Formula; Space group; Method; Remark; Result
CuFeF5; P-1, triclinic; hybrid DFT (HSE06); -; computed band-gap energy 5.03 eV
Ni5B2; C2/c; DFT (r2SCAN); metallic, and in good metals electrons carry most of the heat; "ratio of bulk modulus to shear modulus 2.90; longitudinal sound velocity 6.64 km s⁻¹; shear-wave speed cs 3.23 km s⁻¹; mean acoustic wave velocity 3.63 km s⁻¹; θD 518 K; minimum lattice thermal conductivity 1.7 W m-1 K-1"
CuTeSe4; P2/c, monoclinic; r2SCAN+rVV10; -; "unscreened intraband plasma energy 1.89 eV; smallest principal Drude plasma energy ħω_p 1.67 eV; lowest bulk plasmon energy 19.14 eV; solar absorptivity of the opaque material 53 %; VLT (10 nm film) 28 %; hyperbolic window width 0.00 eV"
C15H14F2N2Si; P-1, triclinic; hybrid DFT (HSE06); -; computed band-gap energy 2.65 eV
Tl2MnOsO6; Fm-3m, cubic; hybrid DFT (HSE06); -; maximum absolute local magnetic moment on Mn (atomic-sphere integration) 4.26 μ_B
Pd3Pt4Sb; I4/mmm; DFT (r2SCAN); -; resistivity–mean free path product along the worst axis 17.3 ×10⁻¹⁶ Ω m²
ThOsH6; R-3m, rhombohedral; r2SCAN shifted to the HSE06 gap; -; "n∞ 2.75; high-frequency dielectric constant ε∞ 7.59; refractive index at 589 nm 2.91; birefringence Δn at long wavelengths 0.069; double refraction for 589 nm light 0.088; Abbe number Vd 15"
RbTlSnS3; Cmcm; r2SCAN+rVV10; -; "average partial charge on rubidium by Bader partitioning 0.82 e; average partial charge on thallium by Bader partitioning 0.64 e; average partial charge on tin by Bader partitioning 1.54 e; average partial charge on sulfur by Bader partitioning -1.00 e"
K3AgF4; I4/mmm, tetragonal; DFT (r2SCAN); -; "Ag–F nearest-neighbor distance 2.39 Å; K–F nearest-neighbor distance 2.58 Å"
Ta5CrRu4; P4/mmm; DFT (r2SCAN); -; computed band-gap energy 0.00 eV
Ca2Rh3IrSi4; P-4m2, tetragonal; DFT (r2SCAN); -; "plasma frequency 4.27 eV; rms electron group velocity at EF 5.22 ×10⁵ m/s; electrical resistivity times electron MFP 15.1 ×10⁻¹⁶ Ω m²; lowest Drude plasma frequency 2.42 eV; largest principal plasma frequency 4.94 eV; best-axis ρλ 11.4 ×10⁻¹⁶ Ω m²"
α-Bi4(P2Se6)3; -; r2SCAN+rVV10; -; "hull distance 0.0 meV atom⁻¹; energy of cohesion 3.11 eV per atom; mass density 5.39 g/cc; formation energy per atom including spin-orbit coupling -0.208 eV per atom"